TaLi6KO6 [R-3m] was studied in r²SCAN+rVV10, where its computed E_g equals 5.04 eV.